Computed values

Task: estimate the GGA-PBEsol result for SnPb$_{5}$S$_{4}$Se$_{2}$ (No. 65).
Answer: formation energy per atom -0.53 eV per atom

Task: estimate the GFN1-xTB (tight binding) result for a P dopant on a Se site (P_Se) (next to 2 Re and 1 W) in ReS6Se2W3 (Cm) (16.7% P) (remark: doubtful: it relaxed to a cell whose proportions differ from the given one's by over 8%).
Answer: electronic density of states near the Fermi level (within about 0.4 eV) 0.159 states/eV per atom

Q: What does vdW-DF-cx give for the (11-20) surface of MgS2 (R-3m) (7.9 Å film)?
A: The ionization energy is 5.14 eV.

Task: estimate the LDA result for the (110) surface of marcasite FeTe2 (Pnnm) (11.9 Å film) (remark: doubtful).
Answer: surface energy γ 1.13 J/m2

Q: What does LDA give for Ga substituting for Sn (next to 2 C) in Sn2Si2CGe3 (Pmm2) (25% Ga)?
A: The electronic density of states near the Fermi level (within about 0.4 eV) is 0.170 states/eV per atom.

Q: What does rev-vdW-DF2 give for substitutional tantalum on the niobium site ($\mathrm{Ta_{Nb}}$) in NbMoSe$_{4}$ (No. 187) (1/4 substitution) (remark: doubtful)?
A: The lattice constant c is 12.90 angstrom.

Q: What does HSE06@PBE give for an ultrathin sheet of brucite-type CdH$_{2}$O$_{2}$ (4-layer stack)?
A: The electron affinity χ is 2.08 eV.

Task: estimate the GGA-PBEsol result for the (100) surface of WMoN2 (Imm2) (7.1 Å film).
Answer: surface energy γ 2.24 J/m2